First-principles data

Formula; Space group; Theory; ΔH_f [eV per atom]
SrPd2Be2; Fddd; DFT (PBE); -0.45